Calculated properties

[transition-state theory on RPBE with r2SCAN+rVV10's prefactor] a single F adatom on Al(110) (remark: the same calculation in r2SCAN+rVV10 missed its lab check on barriers): adatom hop rate per path along the second-easiest diffusion direction at 25 °C = 1300 s⁻¹, adatom hop rate per path along the second-easiest diffusion direction at 100 °C = 89000 s⁻¹, adatom hop rate per path along the second-easiest diffusion direction at 250 °C = 1.2e+07 s⁻¹, adatom hop rate per path along the second-easiest diffusion direction at 400 °C = 1.7e+08 s⁻¹
[transition-state theory on r2SCAN+rVV10] isolated Na adatom on clean anatase TiO₂(101) (remark: this method missed its lab check on barriers): adatom hop rate per path along the second-easiest diffusion direction at 25 °C = 2.8e-05 s⁻¹, adatom hop rate per path along the second-easiest diffusion direction at 100 °C = 0.090 s⁻¹, adatom hop rate per path along the second-easiest diffusion direction at 250 °C = 900 s⁻¹, adatom hop rate per path along the second-easiest diffusion direction at 400 °C = 150000 s⁻¹
[transition-state theory on RPBE with r2SCAN+rVV10's prefactor] Al/Ag(110) (single adatom) (remark: the same calculation in r2SCAN+rVV10 missed its lab check on barriers): adatom hop rate per path along the second-easiest diffusion direction at 25 °C = 0.048 s⁻¹, adatom hop rate per path along the second-easiest diffusion direction at 100 °C = 30 s⁻¹, adatom hop rate per path along the second-easiest diffusion direction at 250 °C = 47000 s⁻¹, adatom hop rate per path along the second-easiest diffusion direction at 400 °C = 2.8e+06 s⁻¹
[transition-state theory on r2SCAN+rVV10 with PBEsol's prefactor] Ti/Rh(110) (single adatom) (remark: this method missed its lab check on barriers; the adatom is metastable, as it's lower once it enters or rearranges the surface; the slab's magnetism may be an artefact): adatom hop rate per path along the second-easiest diffusion direction at 25 °C = 5.2e-09 s⁻¹, adatom hop rate per path along the second-easiest diffusion direction at 100 °C = 6.5e-05 s⁻¹, adatom hop rate per path along the second-easiest diffusion direction at 250 °C = 3.0 s⁻¹, adatom hop rate per path along the second-easiest diffusion direction at 400 °C = 1200 s⁻¹
[transition-state theory on rev-vdW-DF2 with r2SCAN+rVV10's prefactor] isolated Nb adatom on the bare AlN(10-10) surface (remark: the same calculation in r2SCAN+rVV10 missed its lab check on barriers; assumes that the spin changes freely along the path; functionals disagree on its spin): adatom hop rate per path along the second-easiest diffusion direction at 25 °C = 4.5e-33 s⁻¹, adatom hop rate per path along the second-easiest diffusion direction at 100 °C = 6.4e-24 s⁻¹, adatom hop rate per path along the second-easiest diffusion direction at 250 °C = 1.8e-13 s⁻¹, adatom hop rate per path along the second-easiest diffusion direction at 400 °C = 1.1e-07 s⁻¹
[transition-state theory on PBEsol with r2SCAN+rVV10's prefactor] isolated Na adatom on the bare InAs(110) surface (remark: the same calculation in r2SCAN+rVV10 missed its lab check on barriers): adatom hop rate per path along the second-easiest diffusion direction at 25 °C = 410 s⁻¹, adatom hop rate per path along the second-easiest diffusion direction at 100 °C = 40000 s⁻¹, adatom hop rate per path along the second-easiest diffusion direction at 250 °C = 7.2e+06 s⁻¹, adatom hop rate per path along the second-easiest diffusion direction at 400 °C = 1.3e+08 s⁻¹
[transition-state theory on PBEsol with r2SCAN+rVV10's prefactor] Sn/Mo(211) (single adatom) (remark: the same calculation in r2SCAN+rVV10 missed its lab check on barriers): adatom hop rate per path along the second-easiest diffusion direction at 25 °C = 7.7e-17 s⁻¹, adatom hop rate per path along the second-easiest diffusion direction at 100 °C = 4.2e-11 s⁻¹, adatom hop rate per path along the second-easiest diffusion direction at 250 °C = 0.00015 s⁻¹, adatom hop rate per path along the second-easiest diffusion direction at 400 °C = 0.62 s⁻¹
[transition-state theory on rev-vdW-DF2 with r2SCAN+rVV10's prefactor] a single Os adatom on bare NiSi(010), in the setting Pnma, whose b is the shortest axis (remark: the same calculation in r2SCAN+rVV10 missed its lab check on barriers; probably depends on the cell's size; the thin slab distorts; the surface is metastable, as it has a lower form): adatom hop rate per path along the second-easiest diffusion direction at 25 °C = 5.8e-28 s⁻¹, adatom hop rate per path along the second-easiest diffusion direction at 100 °C = 6.1e-20 s⁻¹, adatom hop rate per path along the second-easiest diffusion direction at 250 °C = 8.6e-11 s⁻¹, adatom hop rate per path along the second-easiest diffusion direction at 400 °C = 1e-05 s⁻¹
[transition-state theory on r2SCAN+rVV10] a single Au adatom on Cu(110) under 1.5% of biaxial compression (remark: not checked against measurements): adatom hop rate per path along the second-easiest diffusion direction at 25 °C = 3e-06 s⁻¹, adatom hop rate per path along the second-easiest diffusion direction at 100 °C = 0.012 s⁻¹, adatom hop rate per path along the second-easiest diffusion direction at 250 °C = 150 s⁻¹, adatom hop rate per path along the second-easiest diffusion direction at 400 °C = 27000 s⁻¹